First-principles data

Within r²SCAN, Cd2Zn4S3Te3 (Cm) (remark: doubtful) is found to have a hole mass (harmonic mean over directions) of 0.292 m_e.